Computed values

r2SCAN ΔSCF gives a Zn atom (neighbours O at 1.91, 2.03 and 2.05 Å; H at 1.66 Å; nearest metal Zn at 2.55 Å; 1.66 Å from the defect) at an O vacancy holding two H (charge 0; as two H on metals; the missing O was bonded to 1 Ga and 3 Zn; nearest metals Ga at 1.7 Å, Zn at 2.2 Å, Zn at 2.4 Å, Zn at 2.5 Å and Zn at 3.3 Å) in amorphous oxide of Ga and Zn in the atomic ratio 1:2 (remark: not checked against measurements; a learned potential made the glass; includes a lasting rearrangement of the glass) a Zn 2p binding energy relative to the average for zinc in the defect-free film of 0.33 eV.
r2SCAN ΔSCF predicts that a Zn atom (neighbours O at 1.94, 1.97, 1.99 and 2.10 Å; nearest metal Zn at 2.93 Å; 3.66 Å from the defect) at interstitial H (charge +1; as a hydroxyl; nearest metals Ga at 2.3 Å, Zn at 2.3 Å, Zn at 2.7 Å, Ga at 2.8 Å and In at 3.0 Å) in low-density amorphous InGaZnO<sub>4</sub> (5.53 g/cm³) (remark: not checked against measurements; a learned potential made the glass; without the cell's charged background, about 0.2 eV higher per unit of positive charge) has a Zn 2p binding energy relative to the average for zinc in the defect-free film of 0.53 eV.
r2SCAN ΔSCF gives a Zn atom (neighbours O at 1.81, 1.90 and 1.92 Å; nearest metal Zn at 2.76 Å; 2.36 Å from the defect) at an O vacancy (charge +2; the missing O was bonded to 1 In and 3 Zn; nearest metals Zn at 2.4 Å, In at 2.4 Å, Zn at 2.5 Å, Zn at 2.7 Å and Zn at 2.9 Å) in amorphous oxide of In and Zn in the atomic ratio 1:3 (remark: not checked against measurements; a learned potential made the glass; without the cell's charged background, about 0.2 eV higher per unit of positive charge) a Zn 2p binding energy relative to the average for zinc in the defect-free film of 0.94 eV.
r2SCAN ΔSCF predicts that a Zn atom (neighbours O at 1.90, 1.92, 2.01 and 2.08 Å; nearest metal Ga at 3.01 Å; 2.35 Å from the defect) at an O vacancy (charge +2; the missing O was bonded to 2 In, 1 Ga and 1 Zn; nearest metals In at 2.3 Å, Zn at 2.3 Å, In at 2.9 Å, Ga at 2.9 Å and Ga at 3.4 Å) in a-InGaZnO (In:Ga:Zn = 2:3:1) (remark: not checked against measurements; a learned potential made the glass; without the cell's charged background, about 0.2 eV higher per unit of positive charge) has a Zn 2p binding energy relative to the average for zinc in the defect-free film of 0.01 eV.
LAK ΔSCF on r2SCAN geometries gives a Zn atom (neighbours O at 1.92, 1.93, 2.05 and 2.12 Å; nearest metal Ga at 2.78 Å; 3.74 Å from the defect) at an O vacancy (charge +2; the missing O was bonded to 2 Ga and 2 Zn; nearest metals Ga at 1.9 Å, Zn at 2.4 Å, Ga at 2.4 Å, Zn at 2.5 Å and Zn at 3.6 Å) in a-InGaZnO (In:Ga:Zn = 2:1:3) (remark: not checked against measurements; a learned potential made the glass; includes a lasting rearrangement of the glass; without the cell's charged background, about 0.2 eV higher per unit of positive charge) a Zn 2p binding energy relative to the average for zinc in the defect-free film of 0.39 eV.
r2SCAN ΔSCF gives a Zn atom (neighbours O at 1.94, 1.95 and 2.01 Å; H at 1.61 Å; nearest metal Zn at 2.93 Å; 1.61 Å from the defect) at interstitial H (charge -1; as H on metal; nearest metals Zn at 1.6 Å, Ga at 1.7 Å, Ga at 3.1 Å, Zn at 3.2 Å and Zn at 3.4 Å) in amorphous oxide of Ga and Zn in the atomic ratio 1:5 (remark: not checked against measurements; a learned potential made the glass; usually not the lowest form at this charge; without the cell's charged background, about 0.2 eV higher per unit of positive charge) a Zn 2p binding energy relative to the average for zinc in the defect-free film of 0.04 eV.
HSE06 ΔSCF on r2SCAN geometries predicts that a Zn atom (with a share of the trapped electrons; neighbours O at 1.96, 2.01 and 2.04 Å; nearest metal In at 2.61 Å; 1.57 Å from the defect) at an O vacancy (charge 0; the missing O was bonded to 1 In and 3 Zn; nearest metals Zn at 1.6 Å, In at 1.6 Å, Zn at 2.2 Å, Zn at 2.8 Å and In at 3.3 Å) in amorphous oxide of In and Zn in the atomic ratio 1:2 (remark: not checked against measurements; a learned potential made the glass; it may ionize in a larger cell) has a Zn 2p binding energy relative to the average for zinc in the defect-free film of -0.21 eV.